Simulation summary

| Formula | System | Method | Remark | Shift in electron barrier height (positive if the EWF increases) [eV] |
|---|---|---|---|---|
| Al on N's site in a stack of monoclinic HfO2(010) between TiN(001) electrodes | 2.4 Å from the electrode's outer plane at interface 1, at a site bonded to 5 Ti, 9.4×10¹³ per cm² | DFT-r2SCAN | one site in one model; the defect moves or rebonds away from this site; only its sign was checked against measurements | 0.14 |